DFT results

Within HSE06, an As vacancy near the interface of HfO2 on Ga-terminated GaAs(001) (1.8 Å into the GaAs from interface 1, the upper cation-terminated (001) face of GaAs against HfO2, at a site bonded to 4 Ga) (remark: one site in one model; this method missed its lab check) is found to have an isotropic hyperfine coupling constant A_iso of the 69Ga nucleus with the most spin density, charge state +2 of 1678.9 MHz. a near-interface Ga dangling bond (three N neighbours) with an extra Cl, SiO2 on polar-face Al0.25Ga0.75N (interface 1: metal-face Al0.25Ga0.75N(0001)/SiO2, 0.6 Å into Al0.25Ga0.75N) was studied in HSE06 (remark: one site in one model; the passivant also bonds to other atoms; this method missed its lab check), where its isotropic hyperfine coupling constant A_iso of the 69Ga nucleus with the most spin density, charge state -1 equals 4542.8 MHz.